DFT results

| crystal | space group | system | functional | remark | result |
|---|---|---|---|---|---|
| SbSe2 | P-3m1 | nanosheet, 5-layer-thick film | HISS | - | density of states within about 0.2 eV of the Fermi energy 0.463 states/eV per atom |
| silver aluminum telluride | Pmn2_1 | - | DFT-PBEsol | - | density of states within about 0.4 eV of the Fermi energy 0.062 states/eV per atom |
| Sc3TiIr4 | P4/mmm | (110) surface, 4.4 Å film | HISS | - | calculated energy band gap 0.00 eV |
| BaFeS2O8 | P-3 | neutral missing O atom (VO) (3-fold site), 36-atom simulation cell | DFT-HSE06 | - | calculated occupied-unoccupied gap 3.883 eV; total spin magnetic moment of the cell 12 μ_B; largest local magnetic moment (spin contribution) 3.594 μ_B |
| CaAlAsO | P6_3mc | - | SevenNet-l3i5 (machine-learned potential) | - | compression modulus 55 GPa |
| Ti3Sn2N5 | C2/m | - | DFT-PBEsol | - | density of states within about 0.2 eV of the Fermi energy 0.429 states/eV per atom |
| Si8CGe7 | Pmm2 | neutral missing Ge atom (VGe) (site 3 of 5), 32-atom cell, chemical potentials of the pure elements | r²SCAN+D3(BJ)-ATM+SOC | doubtful: it includes the strain energy of another functional's geometry | formation enthalpy 2.97 eV |
| YHfCoAs2 | P6_3mc | - | PET-OMat-S+D3(BJ) (machine-learned potential) | - | compression modulus 123 GPa |
| NbWTi2O8 | Pmmm | - | DFT-r2SCAN | - | density of states within about 0.4 eV of the Fermi energy 0.535 states/eV per atom |
| barium trisulfide (100) surface | Aea2 | 10.3-Å-thick slab | DFT (LDA) | - | specific surface energy 0.36 J m⁻² |
| Ag2SiSe3 | Cmc2_1 | - | DFT-PBEsol | - | direction-averaged hole mass m_h (harmonic mean) 0.609 mₑ; Hill shear modulus 14.74 GPa; Young's modulus (Voigt–Reuss–Hill average) 40.49 GPa; ν_VRH 0.374; isotropic aggregate V_P 3.626 km s⁻¹ |
| VCrCl4I2 | C2/m | - | r²SCAN+rVV10 | not the ground state | volume 28.4 Å^3/atom |
| tantalum dihydride | - | (111)-oriented film, roughly 10 angstroms thick | DFT-PBEsol | - | WF 4.23 eV |
| HfWSi2C4 (11-20) surface | P3m1 | 8.0-Å-thick slab | DFT-PBEsol | - | specific surface energy 1.74 J m⁻² |
| BeTlBr3 | C2/m | - | DFT-PBEsol | - | volume 28.4 Å^3/atom |
| Sc9ZrAl2 | P4/mmm | In-for-Al substitution (InAl), on 1 of 4 sublattice sites | DFT (LDA) | - | density of states within about 0.4 eV of the Fermi energy 1.355 states/eV per atom |